Computed values

Formula; System; Method; Remark; Result
Rh(111) (clean surface); ordered monolayer of the thiol C11H24OS (R-SH → RS* + ½ H2, R = 11-hydroxyundecyl); r2SCAN+rVV10 on rev-vdW-DF2 geometries; this kind of calculation missed its lab check; packing density with the lowest energy per molecule (out of 4.02, 4.6 and 5.36) 4.02 molecules/nm²
amorphous InGaZnO_x (In/Ga/Zn molar ratio 5/1/3); "11 non-hydroxyl O atoms (those within 4 Å of the defect) at interstitial H (charge +1; as a hydroxyl; nearest metals Zn at 2.6 Å, In at 2.6 Å, In at 2.7 Å, In at 2.7 Å and In at 2.8 Å)"; r²SCAN; "not checked against measurements; a learned potential made the glass; without the cell's charged background, about 0.2 eV higher per unit of positive charge"; mean initial-state O 1s binding-energy shift (relative to the same atoms without the defect) 0.07 eV